{"compound": "reactant complex of the gas-phase ligand exchange RhCp(CO)2 + AlH3 → RhH(CO)2 + AlH2Cp", "system": "singlet state", "method": "ωB97M-V//ωB97X-D3(BJ)", "remark": "not checked against measurements", "enthalpy at 298 K relative to the separated reactants [kJ/mol]": -69.2}
{"compound": "reactant adduct in the vapor-phase ligand-exchange step RhCl(PF3)2 + BH3 → RhH(PF3)2 + BH2Cl", "system": "singlet state", "method": "r2SCAN-D4//ωB97X-D3(BJ)", "remark": "not checked against measurements", "enthalpy at 298 K relative to the separated reactants [kJ/mol]": -116.2}
{"compound": "the reactant complex of the gas-phase protolysis Ir(C2H4)2Cp + HCOOH → Ir(C2H4)2(HCOO) + CpH", "system": "singlet", "method": "PW6B95-D3(BJ)//ωB97X-D3(BJ)", "remark": "not checked against measurements", "enthalpy at 298 K relative to the separated reactants [kJ/mol]": -37.5}
{"compound": "post-reaction complex for the gas-phase ligand metathesis TaF5 + Si2H6 → TaHF4 + SiH3SiH2F", "system": "singlet state", "method": "PW6B95-D3(BJ)//ωB97X-D3(BJ)", "remark": "not checked against measurements", "enthalpy at 298 K relative to the separated reactants [kJ/mol]": 20.0}
{"compound": "intermediate of the gas-phase silylation Rh(C2H4)2(acac) + Si2H6 → Rh(C2H4)2(SiH3) + SiH3OC(CH3)(CHC(CH3)(O))", "system": "singlet, whose only reacting bonds are the old Rh-O and the new Rh-Si; acac: acetylacetonate", "method": "PBE0-D3(BJ)//ωB97X-D3(BJ)", "remark": "not checked against measurements", "enthalpy at 298 K relative to the separated reactants [kJ/mol]": -43.2}
{"compound": "post-reaction complex for the gas-phase ligand metathesis AlF3 + SiH2I2 → AlF2I + SiH2FI", "system": "singlet state", "method": "PW6B95-D3(BJ)//ωB97X-D3(BJ)", "remark": "not checked against measurements", "enthalpy at 298 K relative to the separated reactants [kJ/mol]": -81.8}
{"compound": "reactant adduct in the vapor-phase protolysis step Pt(CH2CHCH2)2 + HCOOH → Pt(CH2CHCH2)(HCOO) + CH3CHCH2", "system": "singlet state", "method": "PBE0-D3(BJ)//ωB97X-D3(BJ)", "remark": "not checked against measurements", "enthalpy at 298 K relative to the separated reactants [kJ/mol]": -32.0}
{"compound": "post-reaction complex for the gas-phase ligand metathesis IrF6 + TiCl4 → IrClF5 + TiCl3F", "system": "quartet state", "method": "PW6B95-D3(BJ)//ωB97X-D3(BJ)", "remark": "not checked against measurements; strong spin-orbit coupling is left out", "enthalpy at 298 K relative to the separated reactants [kJ/mol]": -87.7}
{"compound": "the reactant complex of the gas-phase abstraction RhCl(PF3)2 + H → Rh(PF3)2 + HCl", "system": "doublet", "method": "PW6B95-D3(BJ)//ωB97X-D3(BJ)", "remark": "not checked against measurements", "enthalpy at 298 K relative to the separated reactants [kJ/mol]": -173.1}
{"compound": "the reactant complex of the gas-phase reaction Ru(dmbd)(CO)2 + Si(OH)(NH2)3 → RuH(OSi(NH2)3)(dmbd)(CO)2", "system": "singlet; second reactant: a molecular model of a silanol on nitride; surface modeled: silicon nitride; dmbd: 2,3-dimethylbutadiene", "method": "PW6B95-D3(BJ)//ωB97X-D3(BJ)", "remark": "not checked against measurements", "enthalpy at 298 K relative to the separated reactants [kJ/mol]": -106.8}
{"compound": "reactant complex of the gas-phase reaction Al(CH3CH(CH3)O)(CH3)2 + Si(NH2)4 → Al(NHSi(NH2)3)(CH3CH(CH3)O)(CH3) + CH4", "system": "singlet; second reactant: a molecular model of an amino group; surface modeled: silicon nitride", "method": "PW6B95-D3(BJ)//ωB97X-D3(BJ)", "remark": "not checked against measurements", "enthalpy at 298 K relative to the separated reactants [kJ/mol]": -115.2}
{"compound": "the reactant complex of the gas-phase reaction HfI4 + SiF(OH)(OSiH3)2 → Hf(OSiF(OSiH3)2)I3 + HI", "system": "singlet; second reactant: a molecular model of a silanol beside a fluoride; surface modeled: silica", "method": "ωB97M-V//ωB97X-D3(BJ)", "remark": "not checked against measurements", "enthalpy at 298 K relative to the separated reactants [kJ/mol]": -69.8}